Simulation summary

According to HSE06-D3(BJ)//r2SCAN+rVV10, the reaction O-AlMe2* + MeOH → O-AlMe(OMe)* + CH4 (co-reactant's ligand exchange; following O-H* + AlMe3 → O-AlMe2* + CH4; the grafted Al is bonded to one O and one OH of the surface) on hydroxylated α-cristobalite SiO2(101) (single silanols, 4.9 OH/nm²) (1.63 nm² surface cell) has a vacuum-referenced LUMO level of the slab after the step and desorption of any gaseous product of -1.12 eV.